- Ti3Zn intermetallic [Pmm2], +0.75% biaxial strain in the (001) plane: DFT (PBEsol) average DOS within approximately ±0.2 eV of the Fermi level 1.039 states/eV per atom, average vF 1.490 10⁵ m/s, E_strain 0.498 meV/atom, direction-averaged in-plane stress σip (positive for tension) 1.463 GPa
- WMoNi2 intermetallic [Pmm2], +1.6% biaxial strain in the (100) plane: DFT-LDA average DOS within approximately ±0.2 eV of the Fermi level 0.850 states/eV per atom
- AgInSTe [R3m]: DFT (PBEsol) average DOS within approximately ±0.2 eV of the Fermi level 0.376 states/eV per atom, average vF 5.312 10⁵ m/s
- WC-type NbN, +0.5% biaxial strain in the (0001) plane: DFT-LDA average DOS within approximately ±0.2 eV of the Fermi level 0.127 states/eV per atom, E_strain 1.307 meV/atom, direction-averaged in-plane stress σip (positive for tension) 3.918 GPa
- BaHgPb intermetallic [C2/m], +4.5% biaxial strain in the (001) plane, other dimensions held: DFT (PBE) (remark: doubtful) average DOS within approximately ±0.2 eV of the Fermi level 0.330 states/eV per atom
- InBNAs [P3m1]: rev-vdW-DF2 (remark: doubtful) average DOS within approximately ±0.2 eV of the Fermi level 0.319 states/eV per atom, average vF 7.859 10⁵ m/s
- ZrMoPBr [Pmm2], on the lattice of ZrMoPI: PBE+D3(BJ) average DOS within approximately ±0.2 eV of the Fermi level 0.370 states/eV per atom, average vF 4.044 10⁵ m/s
- ZrTiCr2N4 (zirconium titanium chromium nitride) [P2/m]: DFT (PBEsol) average DOS within approximately ±0.2 eV of the Fermi level 0.258 states/eV per atom, spin polarization near EF -63.92 %, highest spin magnetic moment among all atomic sites 2.228 μ_B
- Si2CGe [R3m]: DFT (PBE) average DOS within approximately ±0.2 eV of the Fermi level 0.127 states/eV per atom
- NiCo3 intermetallic [Pm-3m]: r2SCAN meta-GGA average DOS within approximately ±0.2 eV of the Fermi level 0.766 states/eV per atom, average vF 3.734 10⁵ m/s, spin polarization near EF -67.22 %, Hill shear modulus 90.78 GPa, Hill-averaged Young's modulus 238.6 GPa, elastic stiffness coefficient c11 260.2 GPa
- Pt [Fm-3m]: LDA+SOC average DOS within approximately ±0.2 eV of the Fermi level 1.586 states/eV per atom, average vF 4.049 10⁵ m/s
- TaTe2 (tantalum telluride), 2D slab: DFT-LDA average DOS within approximately ±0.2 eV of the Fermi level 0.684 states/eV per atom